Calculated properties

According to PET-OMat-S+D3(BJ) (machine-learned potential), a neutral In-site vacancy (site 2 of 2) in InAl2Sb3 (Pm) (24-atom cell, from the pure elements) has an E_f of 2.25 eV.
At the DFT (LDA) level, a neutral H interstitial in Rb3As2 (C2/c) (30-atom cell, As-rich) (remark: doubtful: it includes the strain energy of another functional's geometry) shows an E_f of -0.43 eV.
According to PET-OMat-S (machine-learned potential), a neutral S-site vacancy (site 2 of 4) in Cu4MnSi2S7 (P1) (28-atom cell, from the pure elements) has an E_f of 2.60 eV.
According to r²SCAN+SOC, neutral antisite W on the Mo sublattice in W2MoN3 (C2) (36-atom cell, from the pure elements) (remark: doubtful: it includes the strain energy of another functional's geometry) has an E_f of 0.62 eV.
At the r²SCAN+SOC level, a neutral Te vacancy in a sheet of SnTeS4 (36-atom cell, from the pure elements) shows an E_f of 2.97 eV.
According to DFT-r2SCAN, a neutral Se-site vacancy (site 2 of 4) in MgPb7Se8 (P-1) (32-atom cell, from the pure elements) has an E_f of 2.52 eV.
According to DFT-HSE06, a neutral Al vacancy (site 1 of 2) in Ga4Al2PAs5 (P1) (24-atom cell, from the pure elements) (remark: doubtful: it includes the strain energy of another functional's geometry) has an E_f of 4.70 eV.
According to DFT-PBEsol, a neutral Ag-site vacancy (8-fold site) in Pd7Ag6 (R-3m) (52-atom cell, Pd-rich) has an E_f of 1.34 eV.
According to PET-OMat-S (machine-learned potential), a neutral Ti-site vacancy (6-fold site) in Ti6AuAs2 (P31m) (27-atom cell, from the pure elements) has an E_f of 0.78 eV.
At the PET-OMat-S (machine-learned potential) level, a neutral native Zn interstitial in Zn3Al2Zr3N8 (Cm) (32-atom cell, from the pure elements) shows an E_f of 2.79 eV.
According to DFT-HSE06, a neutral Al-site vacancy in In3AlAs2Sb2 (Pmm2) (32-atom cell, from the pure elements) (remark: doubtful: it includes the strain energy of another functional's geometry) has an E_f of 3.56 eV.
According to DFT (LDA), a neutral Si-site vacancy (site 5 of 7) in GeSi13 (Imm2) (70-atom cell, Ge-rich) (remark: doubtful: it includes the strain energy of another functional's geometry) has an E_f of 3.39 eV.
At the DFT (LDA) level, a neutral O interstitial in alpha-cristobalite GeO2 (P41212) (24-atom cell, O-rich) (remark: doubtful: it includes the strain energy of another functional's geometry) shows an E_f of 1.02 eV.
According to N12, a neutral B-site vacancy (next to 4 P) in AlB3P3As (Pm) (32-atom cell, from the pure elements) (remark: doubtful: it includes the strain energy of another functional's geometry) has an E_f of 2.56 eV.
According to DFT-HSE06, neutral antisite Te on the Se sublattice in BaTeSe2 (C2/c) (32-atom cell, from the pure elements) (remark: doubtful: it includes the strain energy of another functional's geometry) has an E_f of 0.53 eV.
According to DFT-HSE06, a neutral native Hf interstitial in Ca2HfPt4Ga3 (P-4m2) (30-atom cell, from the pure elements) (remark: doubtful: it includes the strain energy of another functional's geometry) has an E_f of 2.71 eV.